Computed values

MS2 gives the vanadium niobium molybdenum oxide VNbMo₂O₁₀ [P4mm, #99] (remark: doubtful) a density of states within about 0.4 eV of the Fermi energy of 0.190 states/eV per atom and a spin polarization ratio near the Fermi energy of -31.47 %. HSE06@PBE predicts that Cd3 Na2 S2 Se2 [Cmm2, #35] has a computed bandgap energy of 1.93 eV.